Be2TeSe (space group Pmc21), Sb on Te's site | the study of a defect (r²SCAN+rVV10, along one configuration coordinate) | width of the acceptor-related luminescence band at room temperature 0.36 eV | Huang–Rhys parameter S of the defect center 7.0
KNi2AlO6 (space group Cmcm), Co on Ni's site | the study of a defect (r²SCAN, along one configuration coordinate) | width of the acceptor-related luminescence band at room temperature 0.13 eV
orthorhombic LiAl<sub>2</sub>AsS<sub>2</sub> (space group Cmc2<sub>1</sub>), S-site P | the study of a defect (r²SCAN, along one configuration coordinate) | width of the acceptor-related luminescence band at room temperature 0.39 eV | Huang–Rhys parameter S of the defect center 10.6
tetragonal LiAgAlBS<sub>4</sub> (space group I-4), S-site P | the study of a defect (r²SCAN, along one configuration coordinate) | width of the acceptor-related luminescence band at room temperature 0.31 eV | Huang–Rhys parameter S of the defect center 5.2